DFT results

## monoclinic GeSe2 (space group C2/c)
r2SCAN+rVV10 results
shear modulus: 8 GPa
Young's modulus: 20 GPa
experimental value: GeSe2 (amorphous): shear modulus 11 GPa, Young's modulus 27.5 GPa

## MoCrAl2B2 (space group Amm2)
r2SCAN results
energy of formation: -0.4 eV/atom